According to TM, TiMo3S6Se2 in #6 has a mean density of states in a window of roughly ±0.4 eV centred on E_F of 0.325 states/eV per atom.